We ran r²SCAN+rVV10 on a surface Al atom (bonded to 3 O, and to Cl of the adsorbate; 0.5 Å above the adsorbate-free surface's top heavy atom) beside intact adsorbed BCl3 on bare α-Al2O3(0001) (coverage 0.73 per nm²) (remark: at best metastable, as a reacted form is lower; a bond of the surface opens) and found that its smallest bond length d(Al–O) is 1.69 Å, its maximum Al–O bond length is 1.83 Å and its substrate–adsorbate bond distance d(Al–Cl) is 2.32 Å.